{"formula": "TiPtS2Se2", "sg": "P2/m, No. 10", "xc": "optB88-vdW", "formation energy [eV per atom]": -0.9}
{"formula": "BaHf2W2S6", "sg": "P4/mmm, No. 123", "xc": "revPBE", "remark": "doubtful: it includes the strain energy of another functional's geometry", "formation energy [eV per atom]": -1.0}
{"formula": "VW3S2Se6", "sg": "Pm, No. 6", "xc": "r2SCAN+rVV10", "remark": "doubtful: it includes the strain energy of another functional's geometry", "formation energy [eV per atom]": -0.7}
{"formula": "SnHg2Zn2S5", "sg": "Imm2, No. 44", "xc": "MACE-MPA-0 (machine-learned potential)", "formation energy [eV per atom]": -0.4}
{"formula": "Ge2SSe", "sg": "Pmn21", "xc": "rev-vdW-DF2", "formation energy [eV per atom]": -0.3}
{"formula": "thallium antimony telluride (TlSbTe2)", "sg": "P4/mmm, No. 123", "xc": "DFT (PBE)", "remark": "doubtful: it includes the strain energy of another functional's geometry", "formation energy [eV per atom]": 0.1}
{"formula": "Al6PAs3Sb2", "sg": "P3m1, No. 156", "xc": "PET-OMat-S (machine-learned potential)", "formation energy [eV per atom]": -0.3}
{"formula": "Hf2CS MAX phase", "sg": "P63/mmc", "xc": "DFT (PBE)", "remark": "doubtful: it includes the strain energy of another functional's geometry", "formation energy [eV per atom]": -1.4}
{"formula": "SnGeTiSiO8", "sg": "Imm2, No. 44", "xc": "SevenNet-l3i5 (machine-learned potential)", "formation energy [eV per atom]": -2.1}
{"formula": "NiZnSn2", "sg": "P-3m1, No. 164", "xc": "optB86b-vdW", "formation energy [eV per atom]": -0.2}
{"formula": "ScHfC2", "sg": "R-3m, No. 166", "xc": "SevenNet-0 (machine-learned potential)", "formation energy [eV per atom]": -0.7}
{"formula": "IrCuAl", "sg": "P3m1", "xc": "MACE-MPA-0 (machine-learned potential)", "formation energy [eV per atom]": -0.2}
{"formula": "NbW2Mo3C6", "sg": "P3m1, No. 156", "xc": "DFT (r2SCAN)", "formation energy [eV per atom]": -0.2}
{"formula": "spinel tin nitride", "sg": "Fd-3m, No. 227", "xc": "r2SCAN+D3(BJ)+SOC", "formation energy [eV per atom]": 0.0}
{"formula": "LiY2Si2", "sg": "P4/mbm, No. 127", "xc": "DFT (PBE)", "formation energy [eV per atom]": -0.7}
{"formula": "Ni4AgCuSn2", "sg": "R3m, No. 160", "xc": "WC", "remark": "doubtful: it includes the strain energy of another functional's geometry", "formation energy [eV per atom]": 0.0}
{"formula": "La2BiAlO6", "sg": "P4/mmm, No. 123", "xc": "DFT (PBEsol)", "formation energy [eV per atom]": -2.4}
{"formula": "NbPt2Se6", "sg": "C2/m, No. 12", "xc": "DFT (LDA)", "remark": "doubtful: it includes the strain energy of another functional's geometry", "formation energy [eV per atom]": -0.4}
{"formula": "TlAlPAs", "sg": "R3m, No. 160", "xc": "SCAN", "formation energy [eV per atom]": -0.2}
{"formula": "VTi3Si4", "sg": "Pmmm, No. 47", "xc": "r2SCAN+D3(BJ)", "formation energy [eV per atom]": -0.5}
{"formula": "ordered Sn0.5Ge0.5O", "sg": "P4/nmm, No. 129", "xc": "DFT (LDA)", "formation energy [eV per atom]": -1.4}
{"formula": "Y3Sc2Al3N8", "sg": "Cm, No. 8", "xc": "DFT (PBEsol)", "formation energy [eV per atom]": -1.6}
{"formula": "TiCrC2", "sg": "P4/mmm", "xc": "DFT (PBE)", "remark": "doubtful", "formation energy [eV per atom]": -0.3}
{"formula": "Hg2PI", "sg": "R3m, No. 160", "xc": "SevenNet-l3i5 (machine-learned potential)", "remark": "doubtful: it relaxed to a cell whose proportions differ from the given one's by over 8%", "formation energy [eV per atom]": -0.1}